Computed values

MnNaCsF6 (space group F-43m, no. 216) was studied in DFT-PBEsol (remark: doubtful), where its orientationally averaged effective hole mass (harmonic average) equals 8.001 m_e.
Li4AsH (space group I41/a, no. 88) was studied in DFT (LDA), where its orientationally averaged effective hole mass (harmonic average) equals 1.010 m_e.
Sn2Zn4SiGeN8 (space group P1, no. 1) ((001)-plane biaxial strain: -3%) was studied in PW91, where its orientationally averaged effective hole mass (harmonic average) equals 0.490 m_e.
ferroelectric TaLiO3 (space group R3c, no. 161) ([11-20] axis strained uniaxially by +1.5%) was studied in PW91 (remark: doubtful), where its orientationally averaged effective hole mass (harmonic average) equals 2.174 m_e.